rVV10 predicts that SbS2 (No. 12) ((001) biaxial strain, ε = -1%) has a lowest q = 0 optical phonon frequency ν_opt (minus sign if imaginary) of 45.99 cm-1.
hybrid DFT (HSE06) predicts that Si4As7N (R3) has a formation enthalpy of 0.13 eV per atom.
DFT-PBEsol predicts that GdYMn2Fe2Si4 (No. 21) has a volume per atom of 14.9 Å³/atom.
PET-OMAD-S (machine-learned potential) predicts that WMn2Si (No. 225) has a Hill shear modulus of 117.2 GPa, a Young's modulus E in the Hill approximation of 307.5 GPa, a c11 of 418.6 GPa, a c12 of 200.1 GPa, a c44 of 122.7 GPa and a Poisson's ratio (Hill) of 0.312.
DFT (r2SCAN) predicts that KCa2InCl6 (No. 146) has an electron band mass of 0.74 m₀.
PET-OMAD-S (machine-learned potential) gives Ag3CuAl4 (No. 123) a bulk modulus B_0 of 107 GPa.
rVV10 gives Ge3InGaTe6 (R3m) (on the lattice of Ge3BiGaTe6) an electronic DOS in a window of about ±0.4 eV centered on the Fermi energy of 0.345 states/eV per atom.
hybrid DFT (HSE06) gives BaPt2Zn2 (No. 139) (under +3.38% shear between [100] and [001]) a calculated bandgap of 0.00 eV.
DFT (r2SCAN) predicts that Al5Ga3O12 (P1) has a volume per atom of 8.7 Å³/atom.
vdW-DF-cx predicts that Au2InAg2Sb (No. 115) has an electronic DOS in a window of about ±0.2 eV centered on the Fermi energy of 0.359 states/eV per atom.
DFT (r2SCAN) gives ScCu2 (No. 191) (lattice fixed to that of ScZn2) a product of resistivity and electron mean free path in the ab plane of 8.013 10⁻¹⁶ Ω m² and a ρλ product along [001] of 16.30 10⁻¹⁶ Ω m².
PET-OMat-S (machine-learned potential) gives Mo2SiP (No. 99) a volume per atom of 14.0 Å³/atom.